monoclinic intermetallic V5Mn6Ga [C2/m], chromium substitutional on vanadium (site 2 of 3), site fraction 1/10 by r2SCAN+rVV10 (remark: doubtful: it includes the strain energy of another functional's geometry) → energy of substitution 1.91 eV
orthorhombic vanadium titanium molybdenum oxide (V2TiMoO8) [Cmm2] by GGA-PBEsol → cell volume per atom 10.2 Å³ per atom
rhombohedral intermetallic Ti2VMo2 [R-3m] by r²SCAN → unit cell dimension a 4.424 Å, unit cell dimension c 13.62 Å, ρ 7.304 g/cm³, mean distance to the closest neighbouring atom 2.649 Å, shortest interatomic distance 2.597 Å
tetragonal intermetallic Ta4Ru3Al [P4/mmm] by PET-OMAD-S (machine-learned potential) (remark: without LO-TO splitting) → highest phonon wavenumber at q = 0 (without LO–TO splitting) 290 cm⁻¹
triclinic LiHg11Se6Te6 [P1], middle one of the dopant pairs by r²SCAN (remark: doubtful: the reference from which the result counts may be unsound) → pair binding energy (negative = bound) 0.321 eV
tetragonal Cs2SnCl4I2 [I4/mmm] by SCAN+rVV10 → directionally averaged hole effective mass (harmonic mean) 1.319 mₑ
orthorhombic Rb2MgHF3 [Immm] by MS0 → directionally averaged hole effective mass (harmonic mean) 2.336 mₑ
LaYAl2 [P4/mmm], (110) surface, 15.5 Å film by LDA → computed band gap E_g 0.00 eV
monoclinic barium lanthanum oxide (Ba2LaO3) [C2/m] by r2SCAN+rVV10 → density of electronic states g(E) within roughly 0.4 eV on either side of the Fermi level 0.267 states/eV per atom
Nb6WRh [I4/mmm], Pt substituting for Rh, 1 in 4 by MVS → density of electronic states g(E) within roughly 0.4 eV on either side of the Fermi level 0.734 states/eV per atom
BaMgCu2 [R-3m] by r²SCAN → E_form -0.03 eV atom⁻¹
orthorhombic intermetallic SrPtAuAl5 [Imm2], (100) slab, 10.3-Å-thick slab by r²SCAN → mean distance to the closest neighbouring atom 2.592 Å, film thickness (nucleus to nucleus) 8.340 Å, shortest interatomic distance 2.396 Å